formula, symmetry, functional, remark, ΔHf [eV atom⁻¹]
TlSiP, "R3m, no. 160", LDA, doubtful: it includes the strain energy of another functional's geometry, 0.19
In₂AlGaS₄, "I4̄2m, no. 121", r2SCAN, -, -0.88